Simulation summary

With DFT-r2SCAN, we obtain for rhombohedral Ba₄Pd₉Ag₄(0001) surface [R-3m, no. 166] a surface energy of 0.34 J m-2. With DFT-r2SCAN, we obtain for hexagonal YAgSn(10-13) surface [P6₃mc, no. 186] a surface energy of 1.20 J m-2. With DFT-r2SCAN, we obtain for the (10-14) surface of SmAlO3 [R-3c] a surface energy of 1.55 J m-2. Calculations on trigonal BaGa₂H₂(0001) surface [P-3m1, no. 164] with r2SCAN+rVV10 yield a surface energy of 0.93 J m-2. Calculations on cubic Ca₂NiPd(110) surface [Fm-3m, no. 225] with r2SCAN+rVV10 yield a surface energy of 0.95 J m-2. With DFT-r2SCAN, we obtain for orthorhombic Au₂Pb(011) surface [Pbcn, no. 60] (remark: perhaps lowered by a distortion) a surface energy of 0.66 J m-2. Calculations on orthorhombic RhPtGe(111) surface [Pnma, no. 62] with DFT-r2SCAN yield a surface energy of 1.77 J m-2. With r2SCAN+D4, we obtain for tetragonal AcOBr(001) surface [P4/nmm, no. 129] a surface energy of 0.31 J m-2.